With r2SCAN+U, we obtain for Co2Si(P2O7)2 [C2/c] a F$_{vib}$(50 K) of 98 meV/atom, a F$_{vib}$(100 K) of 97 meV/atom, a F$_{vib}$(200 K) of 90 meV/atom, a F$_{vib}$(298 K) of 77 meV/atom, a F$_{vib}$(600 K) of 7 meV/atom and a F$_{vib}$(1000 K) of -136 meV/atom.
With DFT-r2SCAN, we obtain for pentlandite-type Co$_{8}$RhS$_{8}$ a F$_{vib}$(50 K) of 52 meV/atom, a F$_{vib}$(100 K) of 51 meV/atom, a F$_{vib}$(200 K) of 41 meV/atom, a F$_{vib}$(298 K) of 23 meV/atom, a F$_{vib}$(600 K) of -72 meV/atom and a F$_{vib}$(1000 K) of -256 meV/atom.
Calculations on AsMgPSn [Cc, monoclinic] with r2SCAN+rVV10 yield a F$_{vib}$(50 K) of 37 meV/atom, a F$_{vib}$(100 K) of 34 meV/atom, a F$_{vib}$(200 K) of 16 meV/atom, a F$_{vib}$(298 K) of -11 meV/atom, a F$_{vib}$(600 K) of -137 meV/atom and a F$_{vib}$(1000 K) of -363 meV/atom.
Calculations on β-Cu$_{2}$HgI$_{4}$ with r2SCAN+rVV10 yield a F$_{vib}$(50 K) of 14 meV/atom, a F$_{vib}$(100 K) of 5 meV/atom, a F$_{vib}$(200 K) of -30 meV/atom, a F$_{vib}$(298 K) of -76 meV/atom, a F$_{vib}$(600 K) of -263 meV/atom and a F$_{vib}$(1000 K) of -571 meV/atom.
With DFT-r2SCAN, we obtain for MgSiAsP [I212121] a F$_{vib}$(50 K) of 48 meV/atom, a F$_{vib}$(100 K) of 46 meV/atom, a F$_{vib}$(200 K) of 34 meV/atom, a F$_{vib}$(298 K) of 12 meV/atom, a F$_{vib}$(600 K) of -94 meV/atom and a F$_{vib}$(1000 K) of -291 meV/atom.
With r2SCAN+U, we obtain for CrUO4 [Pbcn] a F$_{vib}$(50 K) of 65 meV/atom, a F$_{vib}$(100 K) of 64 meV/atom, a F$_{vib}$(200 K) of 56 meV/atom, a F$_{vib}$(298 K) of 40 meV/atom, a F$_{vib}$(600 K) of -45 meV/atom and a F$_{vib}$(1000 K) of -212 meV/atom.
Calculations on In2CrF6 [P-1] with r2SCAN+U yield a F$_{vib}$(50 K) of 44 meV/atom, a F$_{vib}$(100 K) of 41 meV/atom, a F$_{vib}$(200 K) of 26 meV/atom, a F$_{vib}$(298 K) of 2 meV/atom, a F$_{vib}$(600 K) of -113 meV/atom and a F$_{vib}$(1000 K) of -324 meV/atom.
Calculations on CrInMgO$_{4}$ [P4$_{1}$22, tetragonal] with r2SCAN+U yield a F$_{vib}$(50 K) of 72 meV/atom, a F$_{vib}$(100 K) of 71 meV/atom, a F$_{vib}$(200 K) of 64 meV/atom, a F$_{vib}$(298 K) of 51 meV/atom, a F$_{vib}$(600 K) of -25 meV/atom and a F$_{vib}$(1000 K) of -181 meV/atom.
Calculations on CoSnZr [P$\bar{6}$2m, hexagonal] with DFT-r2SCAN yield a F$_{vib}$(50 K) of 30 meV/atom, a F$_{vib}$(100 K) of 27 meV/atom, a F$_{vib}$(200 K) of 9 meV/atom, a F$_{vib}$(298 K) of -21 meV/atom, a F$_{vib}$(600 K) of -153 meV/atom and a F$_{vib}$(1000 K) of -389 meV/atom.
With r2SCAN+U, we obtain for FeMg$_{2}$O$_{6}$Te [P1, triclinic] a F$_{vib}$(50 K) of 72 meV/atom, a F$_{vib}$(100 K) of 71 meV/atom, a F$_{vib}$(200 K) of 65 meV/atom, a F$_{vib}$(298 K) of 51 meV/atom, a F$_{vib}$(600 K) of -25 meV/atom and a F$_{vib}$(1000 K) of -180 meV/atom.
With r2SCAN+rVV10, we obtain for Ag2Al2Te3S [C2] a F$_{vib}$(50 K) of 29 meV/atom, a F$_{vib}$(100 K) of 22 meV/atom, a F$_{vib}$(200 K) of -3 meV/atom, a F$_{vib}$(298 K) of -38 meV/atom, a F$_{vib}$(600 K) of -190 meV/atom and a F$_{vib}$(1000 K) of -450 meV/atom.
With DFT-r2SCAN, we obtain for B$_{6}$CdO$_{18}$Sr$_{6}$Zr [R$\bar{3}$, rhombohedral] a F$_{vib}$(50 K) of 86 meV/atom, a F$_{vib}$(100 K) of 84 meV/atom, a F$_{vib}$(200 K) of 74 meV/atom, a F$_{vib}$(298 K) of 57 meV/atom, a F$_{vib}$(600 K) of -28 meV/atom and a F$_{vib}$(1000 K) of -193 meV/atom.
With DFT-r2SCAN, we obtain for CrCu$_{3}$O$_{6}$ [R$\bar{3}$, rhombohedral] a F$_{vib}$(50 K) of 62 meV/atom, a F$_{vib}$(100 K) of 60 meV/atom, a F$_{vib}$(200 K) of 51 meV/atom, a F$_{vib}$(298 K) of 35 meV/atom, a F$_{vib}$(600 K) of -54 meV/atom and a F$_{vib}$(1000 K) of -227 meV/atom.
Calculations on O$_{4}$PtZn$_{2}$ [Imma, orthorhombic] with DFT-r2SCAN yield a F$_{vib}$(50 K) of 66 meV/atom, a F$_{vib}$(100 K) of 64 meV/atom, a F$_{vib}$(200 K) of 55 meV/atom, a F$_{vib}$(298 K) of 39 meV/atom, a F$_{vib}$(600 K) of -48 meV/atom and a F$_{vib}$(1000 K) of -218 meV/atom.
With DFT-r2SCAN, we obtain for BaMgNa$_{2}$O$_{8}$P$_{2}$ [P$\bar{3}$, trigonal] a F$_{vib}$(50 K) of 79 meV/atom, a F$_{vib}$(100 K) of 78 meV/atom, a F$_{vib}$(200 K) of 68 meV/atom, a F$_{vib}$(298 K) of 51 meV/atom, a F$_{vib}$(600 K) of -34 meV/atom and a F$_{vib}$(1000 K) of -200 meV/atom.
Calculations on NaFeF3 [Cmcm] with r2SCAN+U yield a F$_{vib}$(50 K) of 44 meV/atom, a F$_{vib}$(100 K) of 42 meV/atom, a F$_{vib}$(200 K) of 29 meV/atom, a F$_{vib}$(298 K) of 7 meV/atom, a F$_{vib}$(600 K) of -102 meV/atom and a F$_{vib}$(1000 K) of -305 meV/atom.